First-principles data

[vdW-DF-cx] hcp magnesium (P63/mmc, hexagonal), under biaxial strain of -0.8% in the (11-20) plane: lowest zone-center optical phonon frequency (negative if imaginary) = 144.7 cm-1
[r2SCAN0] beta-Mg3As2 (P-3m1): calculated VBM–CBM gap = 2.5 eV; vs expt.: Mg3As2 (cubic, Ia-3): band gap 2.6 eV
[rigid-ion Morse (force field)] Ca3ZnO4 (Imm2) (remark: doubtful: it relaxed to a cell whose proportions differ from the given one's by over 8%): V/N = 15 Å3/atom
[PET-MAD-S 1.6 (machine-learned potential)] PbZnSe2 (R-3m): V/N = 24 Å3/atom
[PBE+U] CrInBaO4 (P-6, hexagonal): total magnetic moment per atom = 0.1 μ_B/atom
[r2SCAN+rVV10] Al3PAs2 (I-4m2, tetragonal): VRH shear modulus G = 46.79 GPa, Young's modulus (Voigt–Reuss–Hill average) = 118.1 GPa, c11 = 154.5 GPa, c12 = 32.47 GPa, c13 = 61.62 GPa
[PBE0] ordered Sn0.5Ge0.5O2 (I41md, tetragonal), under biaxial strain of -1.5% in the (001) plane: calculated VBM–CBM gap = 3.7 eV
[PBE+D3] AlGa6Sb7 (R3m, rhombohedral) (remark: doubtful: it includes the strain energy of another functional's geometry): heat of formation = -0.2 eV/atom
[PET-OMat-S (machine-learned potential)] Ti3Mo2N5 (Immm, orthorhombic): V/N = 10 Å3/atom
[DFT-PBE] Li4Tl3NaS4 (P-43m, cubic): hole effective mass (harmonic mean over directions) = 0.764 m_e
[PET-OMat-S (machine-learned potential)] ordered Si2.5Ge0.5C2 (R3m, rhombohedral): V/N = 13 Å3/atom
[PBE+D3(BJ)] MoWP2I2 (P-6m2), at 3 GPa: cell parameter a = 3.317 Å, lattice constant c = 12.08 Å, calculated density = 8.588 g/cm³, average distance from each atom to its closest neighbor = 2.602 Å, minimum distance from W to its nearest neighbors = 2.433 Å, d_max from W to its first coordination shell = 2.433 Å
[rev-vdW-DF2] WMoS4, sheet (remark: without LO-TO splitting): top zone-centre optical mode = 454 cm-1
[PET-MAD-S 1.6 (machine-learned potential)] C15 Laves phase Pt2Ba: bulk modulus K = 111 GPa
[MACE-MPA-0 (machine-learned potential)] AlInSe3 (C2/m, monoclinic): bulk modulus K = 46 GPa
[DFT (r2SCAN)] TiVSi2 (Cmmm, orthorhombic): cell parameter a = 3.461 Å, cell length b = 4.226 Å, lattice constant c = 7.432 Å, calculated density = 4.734 g/cm³, average distance from each atom to its closest neighbor = 2.513 Å, minimum distance from Si to its nearest neighbors = 2.486 Å